Formula & Symmetry & System & Functional & Remark & Surface energy per unit area [J/m^2] \\
\hline
Sc2NiAg & P4/mmm & (110) surface, 6.7 Å film & BEEF-vdW & doubtful: it includes the strain energy of another functional's geometry & 1.2 \\
GaI$_2$(100) surface & C2 & 8.2-Å-thick slab & PET-OMat-S (machine-learned potential) & - & 0.0 \\
Hf$_6$In$_5$Sb(010) surface & Cmmm & 19.8-Å-thick slab & AM05 & doubtful: it includes the strain energy of another functional's geometry & 1.5 \\
Ta$_4$Nb(001) surface & I4/m & 8.2-Å-thick slab & PBEsol & - & 2.7 \\
In$_5$P$_2$As$_3$(100) surface & I-4m2 & 4.2-Å-thick slab & r²SCAN+D4 & - & 0.6 \\
MoZnInF$_6$(11-20) surface & P312 & 5.5-Å-thick slab & LDA & doubtful: it includes the strain energy of another functional's geometry & 0.7 \\
MgIn2Po4 & I-42m & (101) surface, 17.1 Å film & r2SCAN & - & 0.3 \\
ZrPd$_2$Al$_5$(100) surface & I4/mmm & 10.2-Å-thick slab & EAM (force field) & - & 1.1 \\
Ca2Ni2Ga3 & C2/m & (100) surface, 13.4 Å film & SG4 & doubtful: it includes the strain energy of another functional's geometry & 1.1 \\
Ca$_3$Pd$_4$Sn$_2$(010) surface & C2/m & 4.5-Å-thick slab & r2SCAN & - & 0.9 \\
CoVO$_4$(100) surface & Cmcm & 8.1-Å-thick slab & r2SCAN & doubtful & 2.4 \\
Mo$_3$MnAl$_2$C$_2$(11-20) surface & P3m1 & 4.4-Å-thick slab & PBEsol & - & 2.8 \\